Computed values

Crystal, Symmetry, Method, Remark, Formation energy referenced to the Pnma phases of BiSBr and BiSCl [meV atom⁻¹]
Bi4S4Br3Cl, No. 6, HSE, doubtful: it includes the strain energy of another functional's geometry, 1.304